DFT results

1. CoNiSi4 [#166]: DFT-PBEsol unit-cell parameter a 3.769 Å, lattice parameter c 18.51 Å
2. Bi4BrCl3O4 [#107]: PBE+D3(BJ) one-third of the trace of the high-frequency dielectric tensor 6.295, mean long-wavelength refractive index 2.509, Δn (n_e − n_o) -0.303
3. GeSi2 [#12], tin substituting for silicon (Sn_Si) (site 3 of 4), 1 out of 16: LAK computed largest spacing between adjacent energy levels near the Fermi level 1.031 eV, computed highest occupied to lowest unoccupied eigenvalue gap 1.031 eV
4. AgRu [#187], (11-20) slab, 8.1 Å thick film: PET-OMat-S (machine-learned potential) γ_surf 1.21 J m-2